Relaxed structures from a DFT study of these cases:
- a layer of atomic N on the Si-terminated ZrSi2(021) surface; axes c < a < b, 9.8 N atoms/nm²
- subsurface interstitial N under the Si-terminated ZrSi2(021) surface; axes c < a < b
- inward diffusion of N at the Si-terminated ZrSi2(021) surface; axes c < a < b
- outward diffusion of N at the Si-terminated ZrSi2(021) surface; axes c < a < b
- the transition state for diffusion of N into the Si-terminated ZrSi2(021) surface; axes c < a < b

They can include metastable forms, forms that only their symmetry keeps from distorting, and reference structures, such as a clean host or a free molecule. Many lattices were held, and may come from another functional. Learned potentials proposed many of the starting structures, and made any amorphous part.

A slab (6 N, 32 Si and 16 Zr atoms), relaxed in rev-vdW-DF2 with the first 16 atoms held:
54
Lattice="8.4584 0 0 -1.6152 7.2137 0 0 0 25.7" pbc="T T F"
Si 7.926 1.775 5.5
Si 7.119 5.381 5.5
Si 4.59 1.028 5.852
Si 3.782 4.634 5.852
Zr 1.922 0.43 6.544
Zr 1.115 4.037 6.544
Zr 6.049 3.248 6.8
Zr 5.241 6.855 6.8
Si 3.381 2.651 7.493
Si 2.574 6.258 7.493
Si 0.045 1.904 7.844
Si -0.763 5.511 7.844
Si 6.331 1.417 8.789
Si 5.524 5.024 8.789
Si 2.995 0.67 9.141
Si 2.187 4.277 9.141
Zr 0.312 0.069 9.849
Zr -0.483 3.677 9.847
Zr 4.457 2.89 10.134
Zr 3.654 6.503 10.138
Si 1.771 2.302 10.809
Si 0.975 5.9 10.809
Si 6.882 1.565 11.147
Si 6.089 5.119 11.142
Si 4.706 1.08 12.08
Si 3.896 4.637 12.06
Si 1.397 0.354 12.452
Si 0.564 3.921 12.475
Zr 5.626 6.927 13.068
Zr 6.335 3.31 13.245
Zr 2.829 2.56 13.422
Zr 1.985 6.145 13.422
Si -0.634 5.52 14.244
Si 0.146 1.983 14.258
Si 5.266 1.122 14.468
Si 4.376 4.728 14.454
N 3.938 6.505 14.462
Si 3.075 0.765 15.401
Si 2.277 4.21 15.692
Si 6.674 7.184 15.713
Si 7.517 3.639 15.897
Zr 4.802 2.887 16.46
Zr 3.857 6.506 16.611
Zr 0.489 6.051 16.926
Zr 1.279 1.997 16.966
N 2.803 3.418 17.317
N 4.938 4.815 17.758
Si 6.282 5.911 17.905
Si 7.09 1.077 17.959
N 5.268 1.237 18.012
N 2.178 0.65 18.307
N 2.423 5.952 18.252
Si 3.823 0.418 18.594
Si 3.387 4.487 18.654

A slab (6 N, 32 Si and 16 Zr atoms), relaxed in rev-vdW-DF2 with the first 16 atoms held:
54
Lattice="8.4584 0 0 -1.6152 7.2137 0 0 0 25.7" pbc="T T F"
Si 7.926 1.775 5.5
Si 7.119 5.381 5.5
Si 4.59 1.028 5.852
Si 3.782 4.634 5.852
Zr 1.922 0.43 6.544
Zr 1.115 4.037 6.544
Zr 6.049 3.248 6.8
Zr 5.241 6.855 6.8
Si 3.381 2.651 7.493
Si 2.574 6.258 7.493
Si 0.045 1.904 7.844
Si -0.763 5.511 7.844
Si 6.331 1.417 8.789
Si 5.524 5.024 8.789
Si 2.995 0.67 9.141
Si 2.187 4.277 9.141
Zr 0.317 0.069 9.848
Zr -0.493 3.681 9.837
Zr 4.459 2.9 10.14
Zr 3.659 6.489 10.141
Si 1.785 2.301 10.798
Si 0.988 5.893 10.809
Si 6.861 1.571 11.127
Si 6.091 5.131 11.139
Si 4.693 1.057 12.079
Si 3.966 4.677 12.2
Si 1.411 0.324 12.441
Si 0.593 3.902 12.437
Zr 5.583 6.946 13.046
Zr 6.379 3.309 13.192
Zr 2.813 2.516 13.398
Zr 2.056 6.122 13.41
Si -0.533 5.493 14.121
Si 0.136 1.965 14.238
Si 5.204 1.188 14.408
Si 4.575 4.82 14.562
N 5.243 6.34 15.177
Si 3.122 0.705 15.364
Si 2.393 4.286 15.566
Si 6.743 7.069 15.658
Si 7.495 3.65 15.851
Zr 4.788 2.853 16.533
Zr 3.722 6.677 16.664
Zr 1.273 2.003 16.887
Zr 0.481 6.031 16.922
N 2.766 3.474 17.227
N 4.873 4.883 17.747
N 5.162 1.242 18.026
Si 7.018 1.132 18.104
Si 6.199 5.968 18.059
N 2.088 0.646 18.192
N 2.313 5.971 18.235
Si 3.308 4.517 18.632
Si 3.683 0.422 18.832

A slab (6 N, 32 Si and 16 Zr atoms), relaxed in rev-vdW-DF2 with the first 16 atoms held:
54
Lattice="8.4584 0 0 -1.6152 7.2137 0 0 0 25.7" pbc="T T F"
Si 7.926 1.775 5.5
Si 7.119 5.381 5.5
Si 4.59 1.028 5.852
Si 3.782 4.634 5.852
Zr 1.922 0.43 6.544
Zr 1.115 4.037 6.544
Zr 6.049 3.248 6.8
Zr 5.241 6.855 6.8
Si 3.381 2.651 7.493
Si 2.574 6.258 7.493
Si 0.045 1.904 7.844
Si -0.763 5.511 7.844
Si 6.331 1.417 8.789
Si 5.524 5.024 8.789
Si 2.995 0.67 9.141
Si 2.187 4.277 9.141
Zr -0.486 3.677 9.843
Zr 0.312 0.07 9.854
Zr 4.46 2.891 10.128
Zr 3.656 6.503 10.138
Si 1.77 2.3 10.809
Si 0.974 5.898 10.807
Si 6.088 5.12 11.146
Si 6.881 1.568 11.152
Si 4.711 1.089 12.081
Si 3.911 4.636 12.06
Si 1.406 0.346 12.457
Si 0.553 3.909 12.475
Zr 5.638 6.93 13.085
Zr 6.331 3.314 13.253
Zr 2.837 2.556 13.418
Zr 1.995 6.136 13.414
Si 0.154 1.985 14.289
Si -0.641 5.497 14.263
N 3.956 6.528 14.445
Si 5.257 1.144 14.5
Si 4.361 4.728 14.48
Si 3.084 0.743 15.414
Si 2.173 4.254 15.492
Si 6.686 7.179 15.75
Si 7.503 3.547 15.941
Zr 4.674 2.914 16.579
Zr 3.88 6.479 16.59
Zr 0.513 5.974 16.926
Zr 1.416 2.06 16.971
N 4.988 4.828 17.839
Si 7.113 1.106 17.947
Si 6.333 5.943 17.909
N 5.299 1.159 18.003
N 3.002 3.066 17.964
N 2.141 0.487 18.262
N 2.445 5.89 18.279
Si 3.814 0.388 18.553
Si 3.463 4.528 18.67

A slab (6 N, 32 Si and 16 Zr atoms), relaxed in rev-vdW-DF2 with the first 16 atoms held:
54
Lattice="8.4584 0 0 -1.6152 7.2137 0 0 0 25.7" pbc="T T F"
Si 7.926 1.775 5.5
Si 7.119 5.381 5.5
Si 4.59 1.028 5.852
Si 3.782 4.634 5.852
Zr 1.922 0.43 6.544
Zr 1.115 4.037 6.544
Zr 6.049 3.248 6.8
Zr 5.241 6.855 6.8
Si 3.381 2.651 7.493
Si 2.574 6.258 7.493
Si 0.045 1.904 7.844
Si -0.763 5.511 7.844
Si 6.331 1.417 8.789
Si 5.524 5.024 8.789
Si 2.995 0.67 9.141
Si 2.187 4.277 9.141
Zr 0.317 0.069 9.848
Zr -0.494 3.68 9.839
Zr 4.464 2.898 10.138
Zr 3.667 6.49 10.136
Si 1.783 2.292 10.797
Si 0.986 5.895 10.803
Si 6.869 1.563 11.138
Si 6.099 5.139 11.15
Si 4.697 1.057 12.068
Si 3.983 4.674 12.18
Si 0.59 3.901 12.435
Si 1.4 0.308 12.451
Zr 5.573 6.935 13.109
Zr 6.394 3.297 13.19
Zr 2.818 2.511 13.391
Zr 2.074 6.12 13.38
Si -0.511 5.449 14.138
Si 0.153 1.955 14.294
Si 5.174 1.217 14.406
Si 4.563 4.76 14.552
N 5.303 6.211 15.231
Si 3.081 0.691 15.361
Si 2.377 4.337 15.428
Si 6.753 7.053 15.704
Si 7.493 3.529 15.927
Zr 3.7 6.678 16.52
Zr 4.711 2.812 16.62
Zr 0.494 5.921 16.884
Zr 1.458 2.05 16.965
N 4.954 4.834 17.842
N 5.205 1.137 17.995
Si 7.043 1.135 18.02
Si 6.257 5.985 18.041
N 3.002 2.967 18.12
N 2.044 0.445 18.166
N 2.357 5.917 18.311
Si 3.356 4.563 18.375
Si 3.676 0.425 18.766
